Calculated properties

ordered NiBr$_{0.5}$Cl$_{1.5}$ [P1, No. 1], P1 order with 36% unlike pairs | r2SCAN+rVV10 (remark: doubtful: the gap is so narrow that the bands may be inverted) | hole mass (harmonic mean over directions): 3.276 m_e
LiTaI$_6$ [C2/m, No. 12] | rev-vdW-DF2 | hole mass (harmonic mean over directions): 0.590 m_e
PbMg$_4$S$_3$Se$_2$ [I4mm, No. 107] | DFT-r2SCAN | hole mass (harmonic mean over directions): 0.984 m_e
digallium pentatelluride (Ga$_2$Te$_5$) [I4/m, No. 87], +2.25% shear strain between [001] and [100] | DFT-HSE06 (remark: doubtful) | hole mass (harmonic mean over directions): 0.458 m_e
chlorotrifluoromethane (CClF$_3$) [Cmc2$_1$, No. 36], at 3 GPa | PBEsol+D3(BJ) (remark: doubtful) | hole mass (harmonic mean over directions): 3.066 m_e
C8H2Cl4O4 [C2/m], at 4.5 GPa | rVV10 (remark: doubtful) | hole mass (harmonic mean over directions): 2.707 m_e
COTe [R3m, No. 160], -1% uniaxial strain along [11-20] | HSE06+D3 (remark: doubtful) | hole mass (harmonic mean over directions): 1.700 m_e
chalcopyrite magnesium germanium phosphide, +2% biaxial strain in the (001) plane | SCAN | hole mass (harmonic mean over directions): 0.292 m_e | energy relative to the unstrained cell: 4.394 meV/atom | mean in-plane stress, positive in tension: 1.555 GPa
Zn$_2$TiTe$_4$ [I-42m, No. 121] | DFT-r2SCAN | hole mass (harmonic mean over directions): 0.498 m_e
Rb$_2$MnBr$_4$ [Fmmm, No. 69], +2% uniaxial strain along [001], other dimensions held | DFT-r2SCAN | hole mass (harmonic mean over directions): 1.782 m_e | largest spin moment on one atom: 4.473 μB | energy relative to the unstrained cell: 1.502 meV/atom | uniaxial stress, positive in tension: 0.651 GPa
Pt$_5$PdS$_{12}$ [C2/m, No. 12], +0.8% uniaxial strain along [100] | rev-vdW-DF2 | hole mass (harmonic mean over directions): 1.412 m_e | energy relative to the unstrained cell: 0.532 meV/atom | uniaxial stress, positive in tension: 1.123 GPa
HfZrTiPtS$_8$ [P2/m, No. 10] | DFT (LDA) (remark: doubtful: the gap is so narrow that the bands may be inverted) | hole mass (harmonic mean over directions): 0.293 m_e